DFT results

## orthorhombic BeCN2 (space group Cmc2_1, No. 36), carriers: holes, per-atom: 0.05
r²SCAN results
superconducting critical temperature T_c at a hole concentration of 0.05 per atom in r2SCAN: 2.3 K
superconducting T_c from an anisotropic r2SCAN calculation at a hole concentration of 0.05 per atom: 3.1 K
e-ph coupling parameter for 0.05 doped holes per atom using the r²SCAN functional: 0.42
logarithmic average phonon frequency ω_log at 0.05 holes per atom in r2SCAN: 45.9 meV

## monoclinic Zr6NbN8 (space group Cm, No. 8)
r²SCAN results
volume: 12.4 A^3/atom

## tetragonal ScTiN2 (space group P4/mmm, No. 123), double counting: following, bands: r2scan, kelvin: 600, wavelength: 633
r2SCAN+DMFT at 600 K with no U on the anions results
paramagnetic gap from the DMFT optics calculation: 0.0 eV
reflectance at a wavelength of 633 nm from dynamical mean-field theory: 19 %
DMFT-calculated linear absorption coefficient for 633 nm light: 20.3 per μm
DMFT optical spectral weight below 0.5 eV relative to band theory: 92 %
α_sol (flat metal surface, DMFT): 47 %
DMFT-calculated visible light transmission (VLT) through a 10 nm layer: 73 %

## CdSnGeP2Cl2 (space group P3m1)
r2SCANh results
computed bandgap energy: 1.54 eV

## monoclinic Ba2LuAlO5 (space group P2_1/m, No. 11)
r²SCAN results
volume: 15.7 A^3/atom

## Zn3GaAl4 (space group P3m1)
r²SCAN results
transport spin polarization (negative if minority spins dominate): 0.00 %
smallest principal plasma frequency: 8.46 eV
largest principal value of the plasma frequency tensor: 8.84 eV
ρλ figure of merit: 8.7 10⁻¹⁶ Ω m²
ρλ along the best axis: 8.6 10⁻¹⁶ Ω m²
ρλ figure of merit along the least favorable axis: 8.8 10⁻¹⁶ Ω m²

## Cs2PbGe (space group I-42d)
r²SCAN results
net magnetization: 0.00 μB/atom

## RuPo2 (space group Pnnm)
HSE06 results
computed direct band gap: 0.97 eV

## rhombohedral Cu4Zn3Si (space group R-3m, No. 166)
r²SCAN results
RMS Fermi velocity v_F,rms: 13.28 10⁵ m/s
ω_p,a: 8.12 eV
Drude plasma frequency for E ∥ b: 8.12 eV
plasma energy along the c direction: 7.89 eV

## tetragonal Ag2Au3 (space group P4/m, No. 83)
r²SCAN results
volume: 17.4 A^3/atom

## zincblende RuC, temperature: 300
r²SCAN results
c-axis phonon thermal conductivity κ_ph at T = 300 K (Boltzmann transport equation, r²SCAN meta-GGA): 133.06 W m-1 K-1
r2SCAN isotope effect P = (κ_pure − κ_nat)/κ_nat on the lattice thermal conductivity at 300 K: 26.5 %

## tetragonal LaCoN2 (space group I-42d, No. 122), double counting: following, bands: r2scan, kelvin: 600
r2SCAN+DMFT at 600 K results
remark: with mostly assumed scattering
κ_el (DMFT, PM phase, T = 600 K): 8.7 W m-1 K-1

## monoclinic AgAuSb2Te4 (space group C2/c, No. 15)
r²SCAN results
net magnetization: 0.00 μB/atom

## orthorhombic GeS (space group Cmc2_1, No. 36)
r2SCAN+D4 results
formation energy: -0.19 eV atom⁻¹
experiment: GeS (Pnma): formation enthalpy -69 kJ/mol (298 K)

## monoclinic CH2ClF (space group P2_1, No. 4), (111) surface plane
r2SCAN+rVV10 results
surface energy γ: 0.16 J/m2

## trigonal PbSi2O6 (space group P-31m, No. 162), bands: hse06, direction: fastest, kelvin: 300, field: 100, length: 50
ensemble Monte Carlo (on r2SCAN's valleys corrected by HSE06) results
MC-simulated electron mobility μ_n along the applied field: 330 cm²/(V s)

## columbite CaNb2O6, (010) surface plane
r²SCAN results
surface energy γ: 0.92 J/m2

## hexagonal ScTiTaMoC4 (space group P6_3mc, No. 186)
r²SCAN results
volume: 10.9 A^3/atom

## orthorhombic LaBiO4 (space group Cmc2_1, No. 36)
r²SCAN results
rigidity modulus: 53 GPa
modulus of elasticity: 136 GPa

## triclinic Tb4CoFeAlCrO12 (space group P-1, No. 2)
r2SCAN+rVV10 results
remark: 4f moments left out
largest local moment: 3.85 μB
saturation magnetization: 0.11 T
ferromagnetic stabilization energy relative to the lowest competing magnetic order: -18 meV per magnetic atom

## tetragonal Ba4Al6WO16 (space group I-4m2, No. 119), temperature: 300
Boltzmann equation in PET-MAD, on a structure that the potential relaxed and DFT didn't results
κ_C/(κ_P + κ_C) at 300 K (phonon BTE, ML potential): 25.91 %
relative contribution of four-phonon processes to the scattering of heat-carrying modes at 300 K, from the Boltzmann transport equation with a machine-learned potential: 8.3 %
phonon MFP at 50% of cumulative κ_L at 300 K from the Boltzmann transport equation with an MLIP: 3.3 nm
κ_lat (a axis, 300 K, MLIP-BTE): 1.98 W m-1 K-1
κ_lat along the b axis at 300 K from the phonon Boltzmann equation with a machine-learned potential: 1.98 W m-1 K-1
κ_L along c at 300 K (MLIP-BTE): 1.90 W m-1 K-1

## hexagonal Mg2In (space group P-62m, No. 189), spin-orbit: if heavy
r²SCAN results
ρ_el-ph (T = 300 K, lowest-resistivity direction): 9.81 μΩ·cm
electrical resistivity anisotropy ratio (max/min): 1.63
phonon contribution to the resistivity at 77 K from Ziman's formula with the r2SCAN functional and any spin-orbit coupling (SOC) correction: 2.60 μΩ·cm
phonon-limited TCR at 300 K (r2SCAN, including any SOC correction): 0.350 % per K
τ_Drude (300 K, r2SCAN, SOC-corrected where applicable): 9.7 fs
ħω_p (r2SCAN, incl. any SOC correction): 6.18 eV

## tetragonal TiTaC2 (space group I4_1/amd, No. 141)
r²SCAN results
net magnetization: 0.00 μB/atom

## monoclinic ordered MoGa0.75Al4.25 (space group C2, No. 5)
PBEsol results
net magnetization: 0.00 μB/atom

## LaSiI (space group P-3m1)
r²SCAN results
D_calc: 5.13 g/cm^3
signed distance to the hull of all other phases (positive above): -25 meV per atom
cohesive energy per atom: 4.56 eV atom⁻¹
DOS at E_F: 0.30 per eV per atom

## rhombohedral ordered Rb0.75K0.25BaTiNbO6 (space group R3m, No. 160)
HSE06 results
computed band gap in the presence of spin-orbit coupling: 3.85 eV

## rhombohedral BiGaGe2Te6 (space group R3, No. 146)
HSE06 results
computed direct band gap: 1.28 eV

## orthorhombic Sm3Os (space group Pnma, No. 62)
isotropic Eliashberg theory in r2SCAN results
r2SCAN-based critical temperature within the isotropic Migdal–Eliashberg formalism: 0.4 K

## cubic KBaHfWO6 (space group F-43m, No. 216)
r2SCAN+rVV10 results
transport spin polarization (negative if minority spins dominate): 0.00 %
RMS Fermi velocity v_F,rms: 5.38 10⁵ m/s
smallest principal plasma frequency: 3.53 eV
ρλ figure of merit: 21.2 10⁻¹⁶ Ω m²
ρλ along the best axis: 21.2 10⁻¹⁶ Ω m²
ρλ figure of merit along the least favorable axis: 21.2 10⁻¹⁶ Ω m²

## monoclinic Mg3Ti9O16 (space group Pm, No. 6)
r²SCAN results
volume: 10.9 A^3/atom

## trigonal Ta2VMn3 (space group P-3m1, No. 164)
r²SCAN results
formation energy: -0.09 eV atom⁻¹

## K2MoO2F4 (space group Cm), (110) surface
r2SCAN+rVV10 results
surface energy γ: 0.34 J/m2